When Mo(111) with adsorbed BHCl₂ is calculated with optB88-vdW//rev-vdW-DF2 (remark: the same calculation in rev-vdW-DF2 missed its lab check on binding energies), the ΔG_ads (harmonic approximation, 200 °C, 10 Pa) is -1.25 eV, the ΔG_ads (harmonic approximation, 300 °C, 10 Pa) is -1.00 eV and the ΔG_ads (harmonic approximation, 400 °C, 10 Pa) is -0.75 eV.
We ran r²SCAN+rVV10 on adsorbed H₂O₂ on bare Cu(111) (intact molecule, surface coverage 1.14 nm^-2) (remark: at best metastable, as a reacted form is lower in r2SCAN+rVV10) and found that its surface deformation energy is 0.03 eV, its deformation energy of the adsorbate is 0.01 eV, its interaction energy between the deformed adsorbate and the deformed surface is -0.56 eV, its nonlocal dispersion contribution to the adsorption energy is -0.17 eV, its ZPE change on adsorption is 0.02 eV and its highest harmonic wavenumber of the adsorbate is 3657 cm⁻¹.
When the Ge_Si–Hᵢ complex in diamond cubic elemental silicon (Fd3̄m) (charge 0, spin 1/2, about C3v symmetry, nucleus: Si with 4 Si at 2.34 to 2.36 Å, 8.15 Å from the atom with the most spin, mean of 3 alike) is calculated with DD-PBE0 on HSE06 geometries (remark: this charge is never the stable one; probably depends on the cell's size; the isotropic part lacks core polarization), the ²⁹Si isotropic hyperfine coupling constant is -23.6 MHz and the anisotropic ²⁹Si hyperfine constant b (A∥ = a + 2b) is -0.67 MHz.
When lutetium monosilicide (Cmcm) (r2SCAN cell and atomic positions, with b > a > c) is calculated with r²SCAN + spin-orbit coupling, the a-axis ρ₀λ figure of merit in the constant-mean-free-path approximation is 45.7 ×10⁻¹⁶ Ω m², the (ρ₀λ)_b, constant mean free path is 31.3 ×10⁻¹⁶ Ω m², the ρ₀λ product along c (constant mean free path approximation) is 7.46 ×10⁻¹⁶ Ω m² and the resistivity times electron mean free path (same λ for all states, from the directional mean of the conductivity) is 16.0 ×10⁻¹⁶ Ω m².
We ran HSE06 on r²SCAN geometries on an In atom (neighbours O at 2.04 and 2.05 Å; nearest metal Zn at 3.19 Å; 2.96 Å from the defect) with the most spin in its sphere at an O vacancy holding one H (charge 0; as H on metal; the missing O was bonded to 2 In and 1 Ga; nearest metals Ga at 1.8 Å, In at 2.0 Å, In at 3.0 Å, Zn at 3.1 Å and In at 3.8 Å) in reduced-density amorphous InGaZnO₄ (ρ = 4.75 g cm⁻³) (remark: a learned potential made the glass; this form is never the stable one in HSE06) and found that its l = 0 component of the spin population in the atom's PAW augmentation sphere is 0.237 electrons, its p contribution to the atom's net spin in its projector augmented-wave (PAW) sphere is 0.106 electrons and its d-projected spin population within the atomic PAW sphere is 0.005 electrons.
When BOC(CF₃)(CHC(CF₃)(O))/Ir(211) is calculated with rev-vdW-DF2, the net QTAIM charge on the adsorbate is -0.45 e, the work function change upon adsorption at one adsorbate per 1.82 nm² is 0.31 eV and the highest harmonic vibrational frequency of the adsorbate is 3058 cm⁻¹.
When magnesium- and zirconium-codoped wurtzite AlN, with 8.33% and 8.33% of cation sites occupied, respectively ((0001) layer biaxially strained by -2%, one Al₄₀Mg₄Zr₄N₄₈ quasirandom cell, no configurational averaging) is calculated with PBEsol (remark: not checked against measurements), the lattice constant a is 3.119 Å and the lattice parameter c is 5.085 Å.
We ran r²SCAN+rVV10//PBE0-D3(BJ) on the gas-phase reaction Ru(CH3)Cp(CO)2 → Ru(CH3)(CO)2 + Cp (remark: not checked against measurements) and found that its enthalpy change for the reaction at 298 K is 409.4 kJ/mol.
We ran r²SCAN+rVV10 on substitutional Br on the Se site in freestanding 1T-PtSe₂ monolayer (remark: not checked against measurements) and found that its E_f (q = 0) vs. solid Br and solid Se is 0.78 eV.
We ran r²SCAN-D4//ωB97X-D3(BJ) on the gas-phase dissociative ionization e⁻ + SnMe2Br2 → SnMeBr2⁺ + CH3 + 2 e⁻ (remark: not checked against measurements) and found that its minimum energy thermochemically required for the reaction at 0 K is 10.19 eV.
When the reaction PH2* → PH* + H* (decomposition of an adsorbed fragment; the group's H moves to a surface Ge atom that is two bonds from its site, and its P atom bonds to a surface Ge atom that is two bonds from its site) at the two atoms of one dimer (Ge-PH2 and Ge-H) on clean Ge(001)-(2×1) apart from the reaction site (periodic surface cell, 2.56 nm²) is calculated with transition-state theory on rev-vdW-DF2//r²SCAN+rVV10 (remark: r2SCAN+rVV10 missed its lab check on barriers; a bare dimer is flat rather than buckled in some state; a spin crossing wasn't calculated), the log k (base 10, s⁻¹), 300 °C is 1.5, the log k (base 10, s⁻¹), 400 °C is 3.1 and the log k (base 10, s⁻¹), 500 °C is 4.4.
We ran r²SCAN+rVV10 on single W atom on freestanding 1H-phase WSe₂ monolayer with both Se atoms removed from each of two neighbouring columns (adsorbed state, 77-atom supercell of the sheet) and found that its absolute HOMO level on the vacuum scale, atom side is -5.00 eV and its energy of the lowest unoccupied state referenced to the atom-side vacuum level is -4.23 eV.
We ran optB88-vdW//rev-vdW-DF2 on cyclo[CCHCHCHCH]/Al₃Ti(110) adsorption system (Al-terminated surface) (remark: the same calculation in rev-vdW-DF2 missed its lab check) and found that its E_f (vs. CH₄(g), H₂(g)) is 5.73 eV.
We ran ωB97M-V//r²SCAN+rVV10 with a CCSD(T) cluster correction on the etch step (*CH2)(*O)2SiF + HCl(g) → (*O)2SiClF + *CH3 (HCl breaking the Si-C back bond; CH2 in place of one of the site's O neighbours) on α-cristobalite SiO₂(101) with 4.9 Q3 silanols per nm² (1.63 nm^2 surface supercell) (remark: not checked against measurements) and found that its E_ads before reaction (negative = bound) is -0.43 eV and its ΔE from the separated reactants to the product is 0.24 eV.
We ran LAK ΔSCF on r²SCAN geometries on an In atom (neighbours O at 2.10, 2.12, 2.13, 2.31 and 2.41 Å; H at 1.82 Å; nearest metal Zn at 3.11 Å; 1.82 Å from the defect) at interstitial H (charge -1; as H on metal; nearest metals In at 1.8 Å, In at 2.0 Å, In at 2.9 Å, In at 2.9 Å and In at 3.0 Å) in amorphous indium-zinc oxide (1:1 In:Zn) (remark: not checked against measurements; a learned potential made the glass; usually not the lowest form at this charge; without the cell's charged background, about 0.2 eV higher per unit of positive charge) and found that its ΔEB(In 3d) with respect to the pristine-film In average is -0.43 eV.
We ran ωB97X-D3(BJ) on gaseous Al(iBu)Cl2 (name: dichloro(isobutyl)aluminium) and found that its zero-point energy is 3.416 eV.